Within HSE, Ca₃Fe₂Te₂O₁₂ (space group I4₁/acd) is found to have a computed band gap of 3.94 eV.

The (100) facet of B1 YP (slab: large) was studied in the study of adsorption in HSE06 (starting from r2SCAN's structures), where its adsorption energy of H by HSE06 equals 0.50 eV.

Within HSE, MgZnNF (space group I4₁md) is found to have a computed least direct gap of 2.36 eV, a density of 4.70 g/cm³ and an energy above competing phases of 145 meV/atom.

The (021) facet of titanium nitride Ti₃N₄ (space group Cmmm) was studied in r²SCAN, where its surface energy equals 1.10 J/m2.